Computed values

With r2SCAN meta-GGA, we obtain for the Hf-Zn pair (Hf_Ga–Zn_Ga) in beta-gallium oxide (in its lowest form at each charge) (remark: its two charges lie on unlike sites or axes; one charge would lose its carrier to a band; not checked against measurements) a transition level above valence band (+1/0) of -0.02 eV, a pressure coefficient of the transition level's height above the valence band (+1/0) of 4 meV/GPa and a pressure coefficient of the transition level's depth below the conduction band (+1/0) of 41 meV/GPa.
Calculations on the band of the O-H stretch of weakly hydrogen-bonded OH bonded to Si (one mode per cell) at the reacting site before the step O-HfCl3* + tBuOH → O-HfCl2(OtBu)* + HCl (earlier: HfCl4 binds at O-H and loses Cl as HCl) on SiO2(101) (α-cristobalite, 4.9 single silanols/nm²) (1.6 nm² cell) with r²SCAN+rVV10 (remark: such values missed their lab check in r2SCAN+rVV10) yield a harmonic wavenumber of 3783 cm-1 and a harmonic wavenumber with D in place of H of 2756 cm-1.
Calculations on a substitutional Si impurity at the In site (Si_In) in CuAu-I ordered In0.5Ga0.5As (In and Ga in alternate (001) planes (the real alloy is mostly random), charge +1, D2d symmetry, atom: the defect's Si, with 4 As as neighbours) with r2SCAN meta-GGA yield an on-site force constant (stiffest axis, with all other atoms held) of 11.2 eV/Å², an on-site force constant (middle axis, with all other atoms held) of 10.8 eV/Å² and an on-site force constant (softest axis, with all other atoms held) of 10.8 eV/Å².
With HSE06 hybrid DFT, we obtain for an O vacancy with 2 of its neighboring O swapped for 2 N, near the a-HfO2/a-InGa3Zn2O8 interface (0.7 Å into the amorphous InGa3Zn2O8 from interface 1) (remark: one site in one model; the glass itself may hold the carrier; involves a charge at which two N have bonded as N2 or its anion; the defect moves or rebonds away from this site; a nearby site is lower; a lower state of another sort isn't counted; includes a wider rearrangement of the stack; this method missed its lab check) a transition level above valence band of amorphous InGa3Zn2O8 (+6/0) of 2.65 eV.
With transition-state theory on PBEsol with r²SCAN+rVV10's prefactor, we obtain for a single Co adatom on Mo(110) with Sb in a quarter of its top layer (remark: not checked against measurements; the adatom is metastable, as it's lower once it enters or rearranges the surface; functionals disagree on its spin; the added element's arrangement is assumed) a rate per path of hopping in the easiest direction (25 °C) of 0.00020 s⁻¹, a rate per path of hopping in the easiest direction (100 °C) of 0.34 s⁻¹, a rate per path of hopping in the easiest direction (250 °C) of 1600 s⁻¹ and a rate per path of hopping in the easiest direction (400 °C) of 170000 s⁻¹.
Calculations on an O atom (bonded to 2 In and 1 Ga at 1.88 to 2.08 Å) in indium gallium oxide (amorphous, 1 In per 1 Ga) (defect-free, quenched sample 8) with r2SCAN meta-GGA (remark: such values missed their lab check; a learned potential made the glass) yield a quadrupole coupling C_Q of ¹⁷O of 5.70 MHz and a field-gradient asymmetry η of 0.39.
Calculations on a vacancy of In next to interstitial H in InGaZnO4 (space group P2/m) (with its cations ordered, on the In site with 6 O neighbours at a mean 2.19 Å, net spin 1 μB at charge +1 and 0 μB at charge 0) with DD-r²SCAN (remark: one charge is never the lowest (negative U)) yield a transition level above valence band (+1/0) of 2.03 eV and a transition level below conduction band (+1/0) of 2.05 eV.
Calculations on a surface Zn atom (bonded to 2 O and 2 F, and to F of the adsorbate; 2.7 Å below the adsorbate-free surface's top heavy atom) beside reacted XeF2 (split into FXe (on O) and F (on Zn)) on fluorinated wurtzite ZnO(10-10), with 11.9 F per nm² (coverage 0.75 per nm²) with PBEsol ΔSCF on r²SCAN+rVV10 geometries (remark: its lab check passed, but had no case like this; the surface is metastable, as it has a lower form; its calibration, in a metal, may not carry over; other products may be lower) yield a core-level Zn 2p3/2 binding energy (from the vacuum level of the adsorbate-free surface, calibrated to one measured line) of 1028.28 eV.
With optB86b-vdW on r²SCAN geometries, we obtain for Nb diffusion via vacancies in orthorhombic dimolybdenum carbide (Mo2C) (space group Pbcn) (on Mo's site, paired with a vacancy of Mo, axes a < c < b) (remark: the same calculation in r2SCAN missed its lab check) an activation energy of diffusion at a fixed vacancy concentration of 2.56 eV.
With optB86b-vdW on r²SCAN geometries, we obtain for Ru migration by the vacancy mechanism in Mo3Si (space group Pm-3n) (on Mo's site, paired with a vacancy of Mo) (remark: not checked against measurements) a solute-vacancy binding energy (positive if they attract) of 0.44 eV.
Calculations on an interstitial Rh atom (Rh_i) in m-hafnium oxide (charge 0, spin 1/2, about C1 symmetry, nucleus: Hf with 7 O at 2.04 to 2.35 Å, 2.9 Å from the atom with the most spin) with r²SCAN on HSE06 geometries (remark: hardly checked against measurements for such a metal; this charge is never the stable one; the isotropic part lacks core polarization) yield an isotropic ¹⁷⁷Hf hyperfine coupling a of -4.05 MHz and an axial ¹⁷⁷Hf hyperfine coupling b (A∥ = a + 2b) of -0.23 MHz.
With binary-encounter-Bethe (BEB) theory on G0W0 levels//ωB97X-D3(BJ), we obtain for gaseous Zr(OtBu)3 (name: tris(tert-butoxo)zirconium) (remark: not checked against measurements) a peak total electron-impact ionization cross section of 46.3 Å² and an electron energy at the peak of the ionization cross section of 74 eV.
With LAK with a full core hole on r²SCAN geometries, we obtain for an O atom (of a hydroxyl; neighbours Zn at 2.01 Å (which has 4 O), In at 2.10 Å (5 O), In at 2.54 Å (6 O); H at 0.997 Å; 1.0 Å from the defect) at interstitial H (charge +1; as a hydroxyl; nearest metals Zn at 2.3 Å, Zn at 2.5 Å, In at 2.8 Å, In at 2.8 Å and In at 3.0 Å) in indium zinc oxide (amorphous, 1 In per 3 Zn) (1 eV broadening, energy scale calibrated to ZnO's measured peak) (remark: such values missed their lab check; a learned potential made the glass; includes a lasting rearrangement of the glass) an onset of the O K-edge absorption (where the cross-section reaches 0.25 Mb) of 533.27 eV, a centroid of the O K-edge absorption (over 528 to 548 eV) of 539.49 eV, a peak energy of the O K-edge absorption (1st of 2 peaks) of 537.7 eV and a peak energy of the O K-edge absorption (2nd of 2 peaks) of 541.9 eV.
Calculations on the C-vacancy pair (C_Al–V_Al) in corundum (alumina) (in its lowest form at each charge) with HSE06 hybrid DFT (remark: the spin is unsure; the supercell may bias an open shell's anisotropy; not checked against measurements) yield a transition level above the valence band top at a hydrostatic volume change of -1.5% (0/-1) of 1.397 eV, a transition level above the valence band top at a hydrostatic volume change of +1.5% (0/-1) of 1.385 eV, a transition level above the valence band top at -2% biaxial strain in the (001) plane (0/-1) of 1.347 eV, a transition level above the valence band top at +2% biaxial strain in the (001) plane (0/-1) of 1.234 eV, a transition level above the valence band top at -1% strain under uniaxial stress along [100] in the most favourable orientation (0/-1) of 1.364 eV and a transition level above the valence band top at +1% strain under uniaxial stress along [100] in the most favourable orientation (0/-1) of 1.347 eV.
With rev-vdW-DF2//r²SCAN+rVV10, we obtain for the ligand transfer F* + BCl3 → Cl* + BFCl2, which hands Cl to a top Al atom (originally bonded to 5 F) on (11-20) facet of α-AlF3 (1.39 nm² cell) (remark: r2SCAN+rVV10 missed its lab check on barriers; a lower path may exist) an activation barrier (from the adsorbed state) of 0.33 eV, a transition-state energy (relative to the separated reactants) of -0.71 eV, a reverse barrier (from the adsorbed products) of 0.04 eV and an overall barrier (largest rise from any state to a later one, desorption included) of 0.76 eV.
With DFT-LDA, we obtain for layered hexagonal (held flat) ZnO with Li on 8.33% of the cation sites and B on 8.33% of the cation sites (stress-free, one quasi-random Zn40Li4B4O48 cell) (remark: not checked against measurements) an energy relative to the wurtzite phase of 151.1 meV per formula unit.
Calculations on an O vacancy with added NH near the interface of amorphous Al2O3 on β-Ga2O3(-201) (1.1 Å into the amorphous Al2O3 from interface 1) with HSE06 hybrid DFT (remark: one site in one model; a lower structure may be missing; the passivant doesn't stay bonded at the defect; its depth differs with its charge; not checked against measurements) yield a binding energy (positive if bound) relative to a free NH radical (charge +2 before and after) of 2.74 eV.
With HSE06 on r²SCAN+rVV10 geometries, we obtain for Al,V-codoped polar orthorhombic HfO2 (Pca2₁) with 9.38% Al and 9.38% V on the cation sites (stress-free, one quasi-random Hf26Al3V3O64 cell) (remark: not checked against measurements) a theoretical band gap (counting any defect levels) of 3.12 eV.
Calculations on the reaction Ru(PhEt)(chd)* + O* → Ru(cyclo[C(CHCH3)CHCHCHCHCH])(chd)* + OH* on Ru(10-11) (PhEt: ethylbenzene, chd: 1,3-cyclohexadiene) with harmonic transition-state theory on optB88-vdW//rev-vdW-DF2 (remark: the same calculation in rev-vdW-DF2 missed its lab check on barriers; an adsorbed state has a lower form, perhaps behind a barrier) yield a log10 of the forward rate constant in s⁻¹ (200 °C, per site at unit coverages) of -2.6, a log10 of the forward rate constant in s⁻¹ (300 °C, per site at unit coverages) of 0.2 and a log10 of the forward rate constant in s⁻¹ (400 °C, per site at unit coverages) of 2.1.
Calculations on SiH3(NiPr2) on the clean Ti-terminated TiN(111) surface (coverage 1.08 per nm², reacted: split into SiC6H14N (on Ti) and 3 × H (on Ti), 2 Si-H and 1 C-H bonds opened) with vdW-DF2 (remark: the same calculation in r2SCAN+rVV10 missed its lab check; other products may be lower) yield a reactive adsorption energy from the gas (negative if exothermic) of -4.44 eV.
With r²SCAN-D4/SMD//B3LYP-D4, we obtain for Si-Si scission by F⁻(aq) (Si model cluster: SiH(SiH3)2-SiH3) (no further explicit waters, etchant at 1 mol/L, associative path) (remark: this method missed its lab check; with so few waters the separated reactants lie too high, so the etchant seems too reactive) a Gibbs energy of the reactant complex relative to the separated reactants (25 °C) of -4.8 kJ/mol, a Gibbs energy of the first transition state relative to the separated reactants (Si-F forms, 25 °C) of -3.1 kJ/mol, a Gibbs energy of the intermediate relative to the separated reactants (adduct, 25 °C) of -29.3 kJ/mol and a Gibbs energy of the product complex relative to the separated reactants (25 °C) of 26.1 kJ/mol.
With HSE06-D3(BJ)//r²SCAN+rVV10 with a ωB97M-V cluster correction, we obtain for the etch step (*N)2(*NH)Si(CF3) + HF(g) → (*N)2SiF(CF3) + *NH2 (HF breaking the Si-N back bond (to *NH)) on NH2/NH-terminated β-Si3N4(0001) (6.0 NH2/nm², 6.0 NH/nm²) (1.50 nm² cell) (remark: not checked against measurements) an adsorption energy before reaction (negative if bound) of -0.76 eV.
Calculations on an O atom (bonded to 3 Ga; to 2 Ga and 1 Zn without the defect; 2.11 Å from the defect) at an O vacancy (charge +2; the missing O was bonded to 3 Ga; nearest metals Ga at 1.9 Å, Ga at 1.9 Å, Ga at 2.1 Å, Ga at 3.2 Å and Zn at 3.5 Å) in gallium zinc oxide (amorphous, 2 Ga per 1 Zn) with r2SCAN meta-GGA (remark: such values missed their lab check; a learned potential made the glass; includes a lasting rearrangement of the glass) yield a quadrupole coupling C_Q of ¹⁷O of 4.54 MHz and a field-gradient asymmetry η of 0.78.
Calculations on a substitutional Ga impurity at the Nb site (Ga_Nb) in hexagonal niobium nitride (NbN) (space group P-6m2) with optB86b-vdW on r²SCAN geometries (remark: not checked against measurements) yield a solution energy (against bulk Ga and bulk Nb) of 4.08 eV.
Calculations on a surface Ni atom (bonded to 4 Si, and to Zr of the adsorbate; 0.1 Å below the adsorbate-free surface's top heavy atom) beside intact adsorbed Zr(NEtMe)4 on bare NiSi (010) substrate (Pnma axes, b < a, c) (coverage 0.44 per nm²) with PBEsol ΔSCF on r²SCAN+rVV10 geometries (remark: its lab check passed, but had no case like this; the thin slab distorts; the surface is metastable, as it has a lower form; partly dissociated, with a bond stretched by over 18%; its calibration, in a metal, may not carry over) yield a core-level Ni 2p3/2 binding energy (from the Fermi level, calibrated to one measured line) of 853.04 eV.
Calculations on interstitial N next to interstitial N in wurtzite GaN (space group P63mc) (charge +1, C1 symmetry, local vibrational mode: the highest of 7, shared by the defect's N and N) with RPBE at r²SCAN's lattice yield a harmonic wavenumber of 1214 cm-1.
Calculations on an O atom (neighbours Ga at 1.88 Å (which has 5 O), Ga at 2.08 Å (5 O), In at 2.17 Å (5 O), In at 2.34 Å (5 O); 1.56 Å from the defect) at an O vacancy (charge +2; the missing O was bonded to 2 In and 1 Ga; nearest metals Ga at 2.0 Å, In at 2.1 Å, In at 2.5 Å, In at 3.0 Å and In at 3.2 Å) in amorphous In-Ga oxide (In:Ga = 1:2) with r2SCAN meta-GGA (remark: such values missed their lab check; a learned potential made the glass) yield a quadrupole coupling C_Q of ¹⁷O of 1.65 MHz and a field-gradient asymmetry η of 0.10.
Calculations on ZrO2 (Pca2₁) doped with Ce at 6.25% of the cation sublattice (clamped to the polar phase's (001) plane at +3% biaxial strain, in its own lowest orientation, one quasi-random Zr30Ce2O64 cell) with DFT-LDA (remark: not checked against measurements) yield an energy relative to the polar Pca21 film of -17.6 meV per formula unit.
Calculations on the transition state of the gas-phase protolysis TaH3Cp2 + CH3OH → TaH2(CH3O)Cp2 + H2 (singlet path) with ωB97X-D3(BJ) yield a H-H distance (forming bond) of 0.89 Å and a H-H Mayer bond order (forming bond) of 0.54.
Calculations on hydrogen abstraction from CH3OH* by acac*, yielding CH3O* and Hacac*, on Ir(100) (Hacac: acetylacetone (enol), acac: acetylacetonate) with r²SCAN+rVV10//rev-vdW-DF2 (remark: not checked against measurements) yield a reaction energy (each species adsorbed separately) of -0.42 eV.
With optB88-vdW//rev-vdW-DF2, we obtain for SiH3SiHSiH3 adsorbed on Si-terminated tetragonal MoSi2(112) precovered with 2.4 (CH3)3CN per nm² (1.65 nm² cell) (remark: the same calculation in rev-vdW-DF2 missed its lab check on clean surfaces; the layer rearranges into a higher form than its reference, and a lower one may exist) a formation energy (against SiH4(g) and H2(g)) of -0.56 eV.
Calculations on Hf on Al's site next to Si on Al's site in wurtzite AlN (space group P63mc) (charge +1, spin 1/2, about C1 symmetry, nucleus: Si with 4 N at 1.73 to 1.78 Å, part of the defect, 3.25 Å from the atom with the most spin) with DD-PBE0 on HSE06 geometries (remark: sensitive to the k-mesh) yield a net spin on the atom (in its Voronoi cell) of 0.018 electrons.